Simulation summary

Calculations on SnPd4 [Fdd2] with r2SCAN meta-GGA yield an unscreened free-electron (Drude) plasma energy of 4.67 eV, an unscreened plasma energy (minimum over polarisation directions) of 4.58 eV, a localized surface plasmon resonance quality factor −ε_1/ε_2 at 633 nm of 0.35, a solar energy absorption of an opaque layer of 37 %, a visible light transmission (VLT) through a 10 nm film of 27 % and a hyperbolic window width of 0.00 eV.
Calculations on monoclinic GeO2 [P21/c] with r2SCAN meta-GGA yield an average electron effective mass of 0.26 mₑ.
Calculations on Al2CaO4-II with r2SCAN meta-GGA yield an elastic shear modulus of 48.7 GPa, a Young's modulus E of 124 GPa, a lateral contraction ratio ν of 0.27, a mass density of 3.00 g/cc, a bulk modulus (K) of 87.3 GPa and an A_U of 0.39. Experimentally, it has a density of 2.98 g/cm³.
Calculations on Rb2KPuF6 [P21/c] with r2SCAN meta-GGA yield a Pu magnetic moment of 4.37 Bohr magnetons.
Calculations on PdRh9Mo2 [P4/mmm] with r2SCAN meta-GGA yield a theoretical VBM–CBM gap of 0.00 eV.
With r2SCAN meta-GGA, we obtain for Al3Cr4Ti2C3 [C2/c] a V_zz at the Ti nucleus of 0.73 ×10²¹ V/m², an electric field gradient asymmetry η at the titanium nucleus of 0.76, a Ti quadrupolar coupling constant C_Q (absolute value) of 4.37 MHz and a highest ν_NQR(Ti) of 0.879 MHz.
Calculations on Au17Ca2 [R-3m] with r2SCAN meta-GGA yield an intensity reflection coefficient at 450 nm of 45 %, an intensity reflection coefficient at 550 nm of 56 %, an intensity reflection coefficient at 633 nm of 76 % and an intensity reflection coefficient at 650 nm of 77 %.
Calculations on Al2Au8Mg [C2/m] with r2SCAN meta-GGA yield an atomic volume of 16.9 Å^3/atom.
Calculations on MnH2Cl2 [C2/m] with r²SCAN+U+rVV10 yield a magnetization of 0.61 T.
Calculations on Zr3Co8Ga [P3m1] with r2SCAN meta-GGA yield a Zr 4d projected DOS at the Fermi level (states/eV per Zr atom) of 0.42, a Co 3d projected DOS at the Fermi level (states/eV per Co atom) of 0.84, a Ga 4s projected DOS at the Fermi level (states/eV per Ga atom) of 0.033 and a Ga 4p projected DOS at the Fermi level (states/eV per Ga atom) of 0.28.
Calculations on Pt2Sc6S [P21/c] with r2SCAN meta-GGA yield an average Sc Bader charge of 1.30 e, an average Pt Bader charge of -3.05 e and an average S Bader charge of -1.70 e.
With r2SCAN meta-GGA, we obtain for AgCuZr2 [P4mm] a C11 of 166 GPa, a C12 of 84.6 GPa, a C13 of 101 GPa, a C33 of 162 GPa, a C44 of 65.7 GPa and a C66 of 62.1 GPa.
Calculations on C5H4AgN2O6Re [P21/c] with r²SCAN+rVV10 yield an average electron effective mass of 6.70 mₑ.
With r2SCAN meta-GGA, we obtain for RhHg2Tl2O6 [C2/m] a density of states at the Fermi level with spin-orbit coupling of 0.20 per eV per atom.
With HSE06 hybrid DFT, we obtain for CeFrSe2 [R-3m] a theoretical minimum direct band gap of 2.99 eV.
With r²SCAN+U+rVV10, we obtain for RbTlMnBr6 [P-31c] a magnetic ordering (Curie) temperature of 60 K, a mean-field critical temperature of 83 K, an asymptotic Curie temperature of 83 K, a total magnon bandwidth W_mag of 29 meV, a spin-wave stiffness of 109 meV Å² and an exchange stiffness A of 0.42 pJ/m.